Simulation summary

Q: What does PBEsol on HSE06 geometries give for C on N's site next to Hf on Al's site in wurtzite AlN (P63mc) (charge +1, spin 1/2, about C3v symmetry, nucleus: Al with 4 N at 1.89 Å, 4.26 Å from the atom with the most spin, mean of 6 alike)?
A: The ²⁷Al nuclear quadrupole coupling constant (NQCC) is 1.16 MHz and the atomic spin population (Voronoi partitioning) is 0.003 electrons.

Task: estimate the PBEsol result for the band of the Mo-S stretch of S bonded to Mo and Zn (one mode per cell) at the reacting site after the step S-H* + MoO2Cl2 → S-MoO2Cl* + HCl on zincblende ZnS(110) surface with one H2S adsorbed per surface Zn atom and 1/3 of the molecules dissociated to SH + H (1.2 nm² cell) (remark: the product may have lower forms).
Answer: mean internuclear distance r of the bonds taking part in the stretch 2.245 Å

Task: estimate the rev-vdW-DF2 result for the band of the Ga-O stretch of O bonded to Ga and W (mixed with the W-O stretch of O bonded to Ga and W; one mode per cell) at the reacting site after the step O-WF5* + H2O → O-WF4(OH)* + HF (earlier: WF6 binds at O-H and loses F as HF) on amorphous InGaZnO4 with a surface OH density of 6.9 nm⁻² (1.2 nm² cell) (remark: one small patch, and a learned potential made the glass; the product may have lower forms).
Answer: mean internuclear distance r of the bonds taking part in the stretch 1.914 Å

Q: What does harmonic transition-state theory on RPBE//rev-vdW-DF2 give for the reaction CH2CHCH2* → CH2CHCH* + H* on Si-terminated MnP-type RhSi(011) (axes b < a < c) precovered with 10.1 Si per nm² (1.58 nm² cell) (remark: the surface itself rearranges; an adsorbed state may be short-lived; the search may have missed a lower arrangement of the layer)?
A: The log₁₀ of the forward rate constant k_f (s⁻¹) at 200 °C is -4.2, the log₁₀ of the forward rate constant k_f (s⁻¹) at 300 °C is -1.1 and the log₁₀ of the forward rate constant k_f (s⁻¹) at 400 °C is 1.1.

Q: What does r2SCAN give for an O atom (neighbours Zn at 2.04 Å (which has 5 O), Zn at 2.07 Å (4 O), In at 2.08 Å (5 O), Zn at 2.15 Å (4 O); 2.41 Å from the defect) at an O vacancy (charge +2; the missing O was bonded to 1 In and 3 Zn; nearest metals Zn at 2.2 Å, Zn at 2.2 Å, Zn at 2.3 Å, In at 2.4 Å and Zn at 3.0 Å) in amorphous In-Ga-Zn oxide (In:Ga:Zn = 1:3:6) (remark: not checked against measurements; a learned potential made the glass; includes a lasting rearrangement of the glass; without the cell's charged background, about 0.2 eV higher per unit of positive charge; with the core hole its sign may differ)?
A: The initial-state chemical shift of the O 1s binding energy from its mean in the defect-free film is 0.33 eV and the O 1s binding energy shift in the initial-state approximation, relative to the same atom without the defect is 1.19 eV.

Task: estimate the HSE06 on r2SCAN geometries result for Ti_In at the P core of the 90° Shockley partial dislocation in InP (indium phosphide) (F-43m) (Burgers vector 1/6⟨112⟩, line along ⟨110⟩, glide plane (111), core structure: glide set, with the double-period reconstruction, one defect per 16.7 Å of line) (remark: the same calculation in r2SCAN missed its lab check in Si).
Answer: defect–dislocation interaction energy at defect charge q = 0, with attraction counted as positive 0.20 eV and defect–dislocation interaction energy at defect charge q = +1, with attraction counted as positive 0.15 eV

Q: What does HISS give for an Al vacancy near the interface of SiO2 on polar Al0.25Ga0.75N surfaces (3.9 Å into the Al0.25Ga0.75N from interface 2, the N face, (000-1), of Al0.25Ga0.75N against SiO2, at a site bonded to 4 N) (remark: one site in one model; a metastable level in HSE06; the defect moves or rebonds away from this site; not converged with the cell's size; the same calculation in HSE06 missed its lab check)?
A: The Fermi level position above the Al0.25Ga0.75N VBM where the stable charge state changes between +3 and +2 is 1.52 eV.

Q: What does rev-vdW-DF2//r2SCAN+rVV10 give for the reaction GeH3SiH3(g) → GeH3* + SiH3* (dissociative adsorption) at the two atoms of one dimer (bare Si and bare Si) on otherwise Cl-covered Si(001)-2×1 (2.36 nm² cell) (remark: not checked against measurements)?
A: The pre-reaction adsorption energy (negative = energetically favorable) is -0.81 eV and the reaction energy ΔE (separated reactants → product) is -2.47 eV.